Simulation summary

C10H10Fe (space group P21/c), at 3 GPa
functional: HSE06+D3
longest Fe–neighbour distance in the first coordination sphere: 2.039 Å
volumetric strain: -15.60 %

MnFe4 (space group C2/m), +3.6% biaxial strain in the (001) plane
functional: DFT (PBEsol)
longest Fe–neighbour distance in the first coordination sphere: 2.536 Å
strain perpendicular to the (001) plane: -2.041 %

Fe3Pd3Mn2 (space group Pmmm), +0.8% biaxial strain in the (001) plane
functional: DFT (r2SCAN)
remark: not the ground state
longest Fe–neighbour distance in the first coordination sphere: 2.852 Å
strain perpendicular to the (001) plane: -0.840 %

Fe9Ge (space group C2/m), +0.8% uniaxial strain along [001]
functional: DFT (PBEsol)
longest Fe–neighbour distance in the first coordination sphere: 2.909 Å
mean strain normal to the load axis: -0.159 %

F6FeGe2 (space group No. 2), -3% (001) biaxial strain
functional: r2SCAN+rVV10
longest Fe–neighbour distance in the first coordination sphere: 2.089 Å

C5FeO5 (space group No. 15), +1% (001) biaxial strain
functional: HSE06+D3
longest Fe–neighbour distance in the first coordination sphere: 1.799 Å
strain perpendicular to the (001) plane: -1.030 %